r2SCAN gives hexagonal AlBCr2 in P63/mmc (uniaxial [11-20] strain of -1.6%) a cell parameter along the c axis of 12.69 Å, a D_calc of 5.278 g/cm³, a ⟨d_NN⟩ of 2.151 Å, a min. Cr–1NN distance of 1.994 Å, a first-shell Cr bond distance (max.) of 2.006 Å and a mean lateral strain ε_lat of 0.418 %.
PBEsol predicts that orthorhombic AuPSr in Cmc21 has an a-axis length of 5.976 Å, a unit cell dimension b of 7.664 Å, a cell parameter along the c axis of 6.246 Å, a D_calc of 7.328 g/cm³, a ⟨d_NN⟩ of 2.613 Å and an average distance d_avg from P to the 2 nearest atoms of 2.386 Å.
r²SCAN+rVV10 gives tetragonal As3Fe8Sb in I4mm (remark: doubtful: it includes the strain energy of another functional's geometry) an energy relative to the composition-weighted average of Fe2As and Fe2Sb in their P4/nmm forms of 24.77 meV/atom.
LDA gives tetragonal CdCu4O5 in I-4m2 a volume of 11.7 A^3/atom.
r²SCAN+rVV10 gives rhombohedral GeSb2Se4 in R-3m (remark: doubtful: the gap is so narrow that the bands may be inverted) an electron band mass of 0.15 m_e.
LDA gives MgInBi in F-43m a lowest optical phonon frequency at Γ (imaginary shown as negative) of 64.48 cm^-1.
r2SCAN gives monoclinic SSe3Si2 in C2 (remark: without LO-TO splitting) a highest phonon wavenumber at q = 0 (without LO–TO splitting) of 503 cm^-1.
r2SCAN predicts that rhombohedral CoF6Lu in R-3 has an E_f of -3.20 eV per atom.
PET-OMat-S (machine-learned potential) predicts that monoclinic Cl4MgTl2 in C2/m has a G_VRH of 7.67 GPa, a Young's modulus (Voigt–Reuss–Hill average) of 19.18 GPa, a VRH Poisson's ratio of 0.251, an isotropic aggregate V_P of 2.194 km s⁻¹, a transverse acoustic velocity v_T in polycrystalline form of 1.265 km s⁻¹ and a Debye temperature (elastic) of 137.0 K.
HSE06 gives rhombohedral Al5As2Ga2Sb5 in R3m a theoretical minimum direct energy gap of 0.982 eV.
rev-vdW-DF2 gives Ga3SeS2 in P-1 a harmonic mean of the directional hole effective masses of 0.339 m_e.
HSE06 predicts that hexagonal FeB (iron monoboride) in P-6m2 has a theoretical band gap of 0.00 eV. Measurements on FeB (Pnma) find a band gap of 0 eV (a metal, no gap).